Simulation summary

Q: What does r²SCAN give for lutetium substituting for scandium (LuSc) (site 1 of 3) in S5 Sc5 Si1 [C2/m] (substitution level 1/20)?
A: The lattice constant a is 11.80 Å, the lattice parameter b is 5.263 Å, the cell length c is 7.428 Å, the mean distance between the dopant and its 6 nearest neighbours is 2.680 Å and the relative change in volume per atom is 0.642 %.

Task: estimate the r²SCAN result for C1 Ge1 Ti3 [Cmcm].
Answer: lattice constant a 3.191 Å, lattice parameter b 10.51 Å, cell length c 8.257 Å, ρ_calc 5.474 g/cc, average nearest-neighbor distance 2.228 Å and shortest interatomic distance 2.122 Å

Task: estimate the r²SCAN result for Ta5Mo [Cmmm].
Answer: lattice constant a 4.636 Å, lattice parameter b 13.95 Å, cell length c 3.264 Å, ρ_calc 15.75 g/cc, average nearest-neighbor distance 2.800 Å and shortest interatomic distance 2.761 Å

Task: estimate the GGA-PBEsol result for selenium substituting for sulfur (SeS) in Ce1 Cs1 S2 [R-3m] (substitution level 1/14).
Answer: lattice constant a 4.191 Å, cell length c 23.88 Å, mean distance between the dopant and its 3 nearest neighbours 2.942 Å and relative change in volume per atom 0.828 %